Relaxed structures from a DFT study of Hf on Si's site at the 30° Shockley partial in Si (Fd-3m)

They can include metastable forms and reference structures, such as a clean host or a free molecule. Learned potentials proposed many of the starting structures, and made any amorphous part.

The defect in the dipole's cell (HfSi575), relaxed in r2SCAN:
576
Lattice="20.5541 -18.8822 0.9265 19.5229 18.8822 -0.7957 0 0 15.3992" pbc="T T T"
Si 11.99 6.626 -0.255
Si 12.005 8.996 -0.287
Si 27.565 9.828 -0.268
Si 25.383 6.672 -0.186
Si 25.361 9.021 -0.188
Si 14.237 9.802 -0.186
Si 14.268 12.171 -0.154
Si 21.02 2.741 -0.058
Si 16.55 3.534 -0.089
Si 16.499 5.89 -0.149
Si 23.173 5.882 -0.133
Si 18.724 6.669 -0.125
Si 18.706 9.025 -0.132
Si 20.929 9.808 -0.132
Si 20.938 12.164 -0.097
Si 16.511 12.949 -0.094
Si 23.157 12.952 -0.129
Si 23.191 15.307 -0.059
Si 16.611 15.306 0.015
Si 18.835 16.108 0.014
Si 12.378 -0.41 0.137
Si 14.55 0.39 0.062
Si 30.349 -3.447 0.331
Si 12.419 -2.777 0.262
Si 10.286 -6.032 0.434
Si 10.281 -3.725 0.435
Si 30.331 -5.834 0.519
Si 8.046 -6.724 0.555
Si 5.875 -2.772 0.674
Si 32.605 -2.719 0.858
Si 5.951 -0.392 0.851
Si 3.787 0.41 0.946
Si 39.562 -0.404 1.081
Si 37.375 0.406 1.139
Si 4.064 2.765 1.165
Si 6.332 3.53 1.244
Si 32.832 -0.371 1.287
Si 6.376 5.895 1.318
Si 33.116 3.627 1.442
Si 33.133 5.962 1.482
Si 8.625 6.648 1.519
Si 30.91 2.88 1.638
Si 28.7 6.719 1.598
Si 28.686 9.057 1.626
Si 10.876 9.837 1.59
Si 9.185 -0.623 1.716
Si 10.95 2.693 1.681
Si 26.559 3.527 1.75
Si 13.14 5.869 1.694
Si 26.509 5.886 1.718
Si 24.251 9.804 1.745
Si 24.357 2.738 1.829
Si 13.175 3.509 1.767
Si 19.841 5.883 1.808
Si 15.368 6.666 1.765
Si 22.059 6.665 1.793
Si 15.359 9.028 1.752
Si 22.036 9.018 1.788
Si 17.591 9.807 1.795
Si 17.61 12.166 1.834
Si 24.251 12.152 1.777
Si 19.839 12.952 1.842
Si 28.842 -0.386 1.894
Si 24.49 0.382 1.901
Si 17.678 2.746 1.857
Si 19.896 3.528 1.856
Si 19.903 15.309 1.93
Si 22.122 16.108 1.899
Si 15.595 -0.398 2.035
Si 22.281 -0.401 1.953
Si 11.246 0.367 2.035
Si 17.8 0.394 1.992
Si 17.97 -16.106 2.104
Si 20.195 -15.314 2.083
Si 20.19 -3.532 2.093
Si 15.72 -2.752 2.119
Si 22.415 -2.754 2.082
Si 20.242 -12.957 2.151
Si 22.471 -12.175 2.167
Si 15.823 -12.149 2.206
Si 15.821 -9.801 2.229
Si 22.487 -9.815 2.193
Si 18.038 -9.02 2.19
Si 24.72 -9.037 2.238
Si 18.015 -6.668 2.175
Si 24.712 -6.675 2.211
Si 13.568 -5.903 2.239
Si 20.232 -5.886 2.161
Si 13.523 -3.55 2.187
Si 26.92 -3.524 2.17
Si 29.153 -2.715 2.217
Si 30.894 0.62 2.247
Si 11.385 -9.062 2.346
Si 26.944 -5.887 2.285
Si 9.167 -2.882 2.327
Si 29.2 -9.852 2.402
Si 11.373 -6.724 2.369
Si 31.45 -6.661 2.48
Si 6.94 -5.954 2.5
Si 6.959 -3.616 2.548
Si 33.698 -5.903 2.681
Si 7.256 0.366 2.698
Si 33.748 -3.537 2.771
Si 36.018 -2.77 2.843
Si 2.72 -0.405 2.867
Si 0.531 0.403 2.924
Si 36.293 -0.414 3.051
Si 34.127 0.386 3.14
Si 7.477 2.707 3.151
Si 34.2 2.769 3.311
Si 32.025 6.726 3.424
Si 9.747 3.433 3.536
Si 29.792 3.721 3.528
Si 9.752 5.825 3.478
Si 29.786 6.03 3.535
Si 11.988 9.034 3.547
Si 11.986 6.651 3.585
Si 25.392 6.677 3.648
Si 27.581 9.812 3.579
Si 14.32 2.732 3.73
Si 27.655 2.768 3.685
Si 16.495 5.885 3.705
Si 23.183 5.882 3.71
Si 18.721 6.665 3.728
Si 18.706 9.023 3.721
Si 25.367 9.026 3.654
Si 14.227 9.817 3.663
Si 20.93 9.807 3.719
Si 14.248 12.186 3.695
Si 23.166 12.951 3.722
Si 27.697 0.397 3.788
Si 21.027 2.743 3.785
Si 16.544 3.527 3.765
Si 23.236 3.527 3.751
Si 20.944 12.164 3.754
Si 16.49 12.957 3.759
Si 16.536 15.317 3.849
Si 23.22 15.309 3.792
Si 18.956 -0.394 3.905
Si 25.524 -0.398 3.881
Si 14.44 0.384 3.946
Si 21.16 0.39 3.874
Si 18.781 16.108 3.859
Si 21.278 -16.111 4.002
Si 16.883 -15.309 4.049
Si 23.52 -15.319 4.024
Si 16.846 -3.537 4.039
Si 23.529 -3.539 4.037
Si 19.053 -2.748 4.003
Si 12.226 -0.428 4.045
Si 16.917 -12.952 4.112
Si 23.576 -12.96 4.095
Si 19.137 -12.168 4.085
Si 19.144 -9.812 4.111
Si 21.368 -9.03 4.114
Si 21.35 -6.674 4.094
Si 16.9 -5.889 4.099
Si 23.576 -5.896 4.118
Si 12.414 -2.773 4.12
Si 25.753 -2.745 4.058
Si 25.818 -12.185 4.16
Si 12.506 -9.827 4.243
Si 25.842 -9.818 4.179
Si 14.711 -9.024 4.162
Si 14.69 -6.675 4.152
Si 28.09 -6.657 4.243
Si 30.342 -3.446 4.249
Si 28.082 -9.037 4.297
Si 10.242 -5.911 4.29
Si 10.223 -3.551 4.298
Si 8.044 -6.724 4.406
Si 30.327 -5.834 4.361
Si 5.921 -2.791 4.519
Si 6.134 -0.429 4.638
Si 32.619 -2.732 4.689
Si 3.927 0.393 4.75
Si 30.931 0.62 4.701
Si 32.978 -0.399 5.034
Si 39.492 -0.405 4.966
Si 37.3 0.399 5.034
Si 4.084 2.757 5.004
Si 6.347 3.521 5.077
Si 6.384 5.889 5.159
Si 33.131 3.618 5.254
Si 33.138 5.956 5.323
Si 30.93 2.871 5.361
Si 8.63 6.647 5.364
Si 10.866 9.85 5.444
Si 10.922 2.68 5.544
Si 13.126 5.868 5.538
Si 28.695 6.727 5.497
Si 28.687 9.063 5.5
Si 13.159 3.5 5.616
Si 26.531 3.569 5.596
Si 26.494 5.915 5.572
Si 15.359 6.665 5.614
Si 22.064 6.662 5.638
Si 15.351 9.03 5.599
Si 22.038 9.015 5.636
Si 17.586 9.808 5.642
Si 24.254 9.796 5.595
Si 24.25 12.144 5.631
Si 28.973 -0.342 5.653
Si 17.686 2.746 5.703
Si 24.34 2.75 5.687
Si 19.903 3.527 5.704
Si 19.847 5.881 5.655
Si 17.602 12.168 5.678
Si 19.835 12.953 5.687
Si 22.118 16.108 5.733
Si 15.634 -0.401 5.841
Si 22.239 -0.398 5.831
Si 17.829 0.393 5.814
Si 24.433 0.396 5.798
Si 19.887 15.311 5.761
Si 20.182 -15.316 5.939
Si 20.159 -3.536 5.942
Si 22.368 -2.752 5.93
Si 17.953 -16.113 5.96
Si 20.234 -12.958 6.004
Si 22.464 -12.172 6.019
Si 15.824 -12.15 6.049
Si 22.484 -9.813 6.043
Si 18.035 -9.023 6.04
Si 18.01 -6.671 6.027
Si 20.226 -5.889 6.011
Si 13.534 -3.553 6.036
Si 26.904 -3.508 6.029
Si 15.732 -2.753 5.961
Si 11.089 0.348 5.985
Si 15.82 -9.802 6.077
Si 24.718 -9.032 6.09
Si 24.71 -6.669 6.061
Si 13.575 -5.904 6.082
Si 26.944 -5.876 6.134
Si 29.138 -2.675 6.086
Si 11.385 -9.06 6.171
Si 11.377 -6.725 6.17
Si 29.197 -9.852 6.251
Si 31.433 -6.643 6.343
Si 9.145 -2.872 6.306
Si 6.936 -5.958 6.354
Si 6.946 -3.622 6.428
Si 33.68 -5.897 6.542
Si 33.703 -3.533 6.651
Si 35.972 -2.762 6.71
Si 2.779 -0.405 6.66
Si 0.587 0.399 6.728
Si 7.091 0.394 6.652
Si 36.147 -0.396 6.945
Si 9.142 -0.62 6.961
Si 33.939 0.423 7.047
Si 7.448 2.723 7.021
Si 34.154 2.788 7.168
Si 9.744 5.827 7.33
Si 32.028 6.728 7.267
Si 9.732 3.439 7.391
Si 29.849 3.553 7.366
Si 29.831 5.913 7.378
Si 11.982 6.646 7.433
Si 11.987 9.027 7.389
Si 27.566 9.827 7.431
Si 27.641 2.812 7.512
Si 16.501 5.889 7.55
Si 25.382 6.673 7.512
Si 25.362 9.021 7.511
Si 14.224 9.816 7.514
Si 14.24 12.188 7.546
Si 27.808 0.483 7.553
Si 14.332 2.736 7.572
Si 21.019 2.742 7.642
Si 16.552 3.532 7.61
Si 23.227 3.532 7.611
Si 23.173 5.884 7.566
Si 18.726 6.668 7.575
Si 18.707 9.025 7.567
Si 20.931 9.806 7.567
Si 20.938 12.163 7.601
Si 23.158 12.949 7.57
Si 16.487 12.958 7.606
Si 23.194 15.305 7.639
Si 25.616 -0.385 7.696
Si 21.118 0.388 7.744
Si 16.539 15.318 7.69
Si 18.79 16.108 7.702
Si 21.289 -16.114 7.842
Si 12.38 -0.41 7.837
Si 18.914 -0.396 7.771
Si 14.553 0.389 7.762
Si 16.858 -15.315 7.902
Si 23.529 -15.323 7.863
Si 23.579 -12.963 7.938
Si 19.128 -12.172 7.936
Si 21.346 -6.676 7.943
Si 16.839 -3.535 7.897
Si 23.484 -3.536 7.869
Si 19.047 -2.749 7.865
Si 25.69 -2.743 7.882
Si 16.905 -12.957 7.963
Si 25.822 -12.194 8.004
Si 19.14 -9.815 7.961
Si 25.839 -9.824 8.026
Si 14.706 -9.027 8.013
Si 21.364 -9.033 7.964
Si 14.681 -6.678 8.005
Si 16.892 -5.888 7.952
Si 23.57 -5.893 7.966
Si 12.424 -2.777 7.962
Si 12.492 -9.81 8.091
Si 28.077 -9.042 8.146
Si 28.073 -6.659 8.097
Si 10.287 -6.032 8.134
Si 10.286 -3.724 8.136
Si 30.255 -3.41 8.146
Si 30.298 -5.815 8.232
Si 8.047 -6.724 8.254
Si 5.877 -2.773 8.372
Si 5.952 -0.392 8.55
Si 32.552 -2.703 8.587
Si 3.788 0.409 8.644
Si 39.551 -0.407 8.773
Si 37.362 0.4 8.826
Si 4.063 2.763 8.863
Si 6.332 3.528 8.942
Si 32.819 -0.359 8.996
Si 6.373 5.891 9.017
Si 33.11 3.627 9.127
Si 33.131 5.962 9.174
Si 8.625 6.642 9.216
Si 30.905 2.883 9.341
Si 28.7 6.723 9.3
Si 28.687 9.06 9.327
Si 10.868 9.828 9.287
Si 9.186 -0.623 9.416
Si 10.95 2.694 9.379
Si 13.137 5.876 9.381
Si 26.503 5.903 9.426
Si 15.356 9.031 9.445
Si 24.253 9.8 9.447
Si 28.781 -0.266 9.543
Si 24.349 2.749 9.535
Si 13.175 3.514 9.46
Si 26.546 3.552 9.468
Si 19.843 5.881 9.508
Si 15.367 6.668 9.46
Si 22.061 6.664 9.494
Si 22.038 9.017 9.487
Si 17.589 9.811 9.49
Si 24.253 12.149 9.476
Si 17.605 12.171 9.525
Si 19.835 12.954 9.536
Si 24.476 0.395 9.617
Si 17.681 2.745 9.557
Si 19.898 3.527 9.559
Si 19.888 15.311 9.611
Si 22.113 16.107 9.588
Si 15.598 -0.399 9.736
Si 22.271 -0.397 9.66
Si 11.247 0.368 9.734
Si 17.803 0.392 9.695
Si 17.964 -16.112 9.797
Si 20.189 -15.318 9.78
Si 20.236 -12.961 9.849
Si 20.173 -3.532 9.8
Si 26.786 -3.528 9.838
Si 15.726 -2.752 9.822
Si 22.389 -2.75 9.797
Si 22.465 -12.18 9.865
Si 15.821 -12.15 9.903
Si 15.821 -9.802 9.927
Si 22.478 -9.82 9.891
Si 18.037 -9.022 9.889
Si 24.709 -9.045 9.938
Si 18.014 -6.669 9.874
Si 24.694 -6.681 9.912
Si 13.57 -5.902 9.94
Si 20.23 -5.887 9.862
Si 13.527 -3.549 9.889
Si 28.901 -2.556 9.888
Si 11.386 -9.06 10.046
Si 26.921 -5.89 9.985
Si 9.169 -2.882 10.027
Si 30.882 0.621 9.951
Si 29.19 -9.859 10.1
Si 11.374 -6.723 10.069
Si 31.419 -6.668 10.209
Si 6.941 -5.955 10.199
Si 6.961 -3.617 10.247
Si 33.676 -5.895 10.402
Si 7.256 0.365 10.398
Si 33.712 -3.52 10.524
Si 35.998 -2.755 10.556
Si 2.716 -0.406 10.562
Si 0.525 0.399 10.617
Si 36.294 -0.402 10.752
Si 34.143 0.428 10.822
Si 7.476 2.706 10.851
Si 34.205 2.799 11
Si 32.027 6.725 11.122
Si 9.747 3.432 11.235
Si 29.793 3.727 11.232
Si 9.752 5.822 11.177
Si 29.787 6.033 11.236
Si 11.994 9.024 11.243
Si 11.988 6.644 11.278
Si 27.581 9.813 11.281
Hf 30.765 -3.65 11.371
Si 14.318 2.735 11.426
Si 27.653 2.779 11.396
Si 16.494 5.884 11.401
Si 23.183 5.883 11.416
Si 18.721 6.666 11.425
Si 25.393 6.676 11.363
Si 18.706 9.024 11.415
Si 25.367 9.026 11.361
Si 14.231 9.813 11.36
Si 20.93 9.808 11.416
Si 14.255 12.183 11.398
Si 20.944 12.165 11.448
Si 23.166 12.952 11.418
Si 27.705 0.414 11.51
Si 21.028 2.743 11.491
Si 16.544 3.526 11.462
Si 23.236 3.529 11.462
Si 16.497 12.958 11.455
Si 16.55 15.318 11.547
Si 23.215 15.309 11.483
Si 18.791 16.111 11.549
Si 18.957 -0.393 11.61
Si 25.533 -0.398 11.583
Si 14.439 0.386 11.644
Si 21.162 0.39 11.585
Si 21.271 -16.117 11.698
Si 16.891 -15.299 11.745
Si 23.512 -15.329 11.722
Si 16.848 -3.536 11.746
Si 23.517 -3.537 11.748
Si 19.055 -2.747 11.717
Si 12.226 -0.427 11.744
Si 23.564 -12.973 11.794
Si 16.92 -12.945 11.81
Si 19.139 -12.165 11.784
Si 19.145 -9.809 11.811
Si 21.368 -9.03 11.815
Si 21.348 -6.673 11.796
Si 16.902 -5.888 11.801
Si 23.572 -5.894 11.823
Si 12.415 -2.773 11.82
Si 25.736 -2.749 11.779
Si 25.803 -12.209 11.859
Si 25.816 -9.851 11.878
Si 12.508 -9.827 11.942
Si 14.713 -9.023 11.862
Si 14.692 -6.675 11.853
Si 28.023 -6.729 11.947
Si 28.048 -9.089 11.996
Si 10.243 -5.912 11.991
Si 10.224 -3.551 11.999
Si 8.044 -6.723 12.106
Si 30.261 -6.042 12.181
Si 5.918 -2.791 12.214
Si 6.131 -0.43 12.336
Si 3.924 0.391 12.447
Si 30.946 0.615 12.405
Si 32.782 -2.593 12.589
Si 39.495 -0.404 12.665
Si 37.305 0.405 12.737
Si 4.081 2.755 12.703
Si 33.051 -0.279 12.762
Si 6.345 3.516 12.777
Si 6.382 5.883 12.86
Si 33.137 3.622 12.957
Si 33.141 5.958 13.023
Si 30.936 2.869 13.058
Si 8.629 6.639 13.065
Si 10.921 2.68 13.244
Si 13.127 5.867 13.237
Si 28.697 6.726 13.2
Si 28.687 9.062 13.201
Si 10.892 9.788 13.167
Si 29.023 -0.445 13.306
Si 13.158 3.5 13.314
Si 26.545 3.548 13.322
Si 26.501 5.901 13.285
Si 15.361 6.66 13.311
Si 22.062 6.664 13.34
Si 15.356 9.024 13.295
Si 22.036 9.017 13.336
Si 17.589 9.805 13.338
Si 24.251 9.799 13.297
Si 24.248 12.147 13.331
Si 17.685 2.747 13.404
Si 24.349 2.743 13.393
Si 19.901 3.528 13.405
Si 19.845 5.883 13.355
Si 17.612 12.165 13.373
Si 19.841 12.953 13.383
Si 22.124 16.109 13.428
Si 29.343 -2.824 13.532
Si 15.632 -0.399 13.541
Si 22.254 -0.4 13.538
Si 17.828 0.394 13.516
Si 24.453 0.388 13.507
Si 19.896 15.311 13.455
Si 20.182 -15.315 13.638
Si 17.954 -16.106 13.659
Si 20.234 -12.957 13.704
Si 22.464 -12.173 13.719
Si 15.827 -12.147 13.75
Si 22.483 -9.813 13.744
Si 18.038 -9.02 13.741
Si 18.013 -6.668 13.729
Si 20.229 -5.887 13.715
Si 13.533 -3.553 13.737
Si 20.174 -3.533 13.655
Si 27.019 -3.511 13.679
Si 15.73 -2.752 13.664
Si 22.39 -2.754 13.654
Si 11.088 0.349 13.684
Si 15.823 -9.8 13.778
Si 24.716 -9.036 13.791
Si 24.711 -6.672 13.763
Si 13.574 -5.905 13.782
Si 26.941 -5.877 13.838
Si 11.386 -9.063 13.871
Si 11.377 -6.727 13.87
Si 29.199 -9.863 13.954
Si 9.141 -2.872 14.004
Si 31.478 -6.734 14.09
Si 6.934 -5.957 14.054
Si 6.941 -3.621 14.126
Si 33.706 -5.904 14.247
Si 33.85 -3.539 14.416
Si 36.074 -2.761 14.446
Si 2.779 -0.404 14.36
Si 0.588 0.401 14.429
Si 7.089 0.393 14.352
Si 9.14 -0.62 14.66
Si 36.173 -0.389 14.658
Si 7.447 2.722 14.722
Si 33.983 0.474 14.784
Si 34.174 2.825 14.881
Si 9.745 5.824 15.034
Si 32.029 6.722 14.969
Si 9.731 3.438 15.093
Si 29.855 3.545 15.062
Si 29.831 5.907 15.078
Si 27.676 2.732 15.217
Si 27.885 0.374 15.258
Si 14.33 2.737 15.273
Si 23.229 3.529 15.311
Si 25.659 -0.408 15.393
Si 21.122 0.387 15.443
Si 21.289 -16.112 15.542
Si 18.916 -0.396 15.47
Si 16.876 -15.297 15.607
Si 23.53 -15.322 15.563
Si 23.581 -12.963 15.638
Si 19.136 -12.164 15.637
Si 21.355 -6.67 15.645
Si 16.84 -3.535 15.598
Si 23.567 -3.534 15.575
Si 25.814 -2.76 15.574
Si 19.048 -2.749 15.567
Si 16.915 -12.943 15.665
Si 25.823 -12.193 15.704
Si 19.147 -9.808 15.662
Si 25.845 -9.824 15.725
Si 14.706 -9.029 15.713
Si 21.37 -9.027 15.665
Si 14.681 -6.679 15.705
Si 16.892 -5.888 15.652
Si 23.581 -5.891 15.669
Si 12.492 -9.815 15.792
Si 28.083 -9.041 15.846
Si 28.094 -6.66 15.79
